Crystal & Symmetry & Method & Density of states at the Fermi level with spin-orbit coupling [per eV per atom] \\
\hline
Mg2Pd5Au & Pbam & DFT (r2SCAN) & 0.73 \\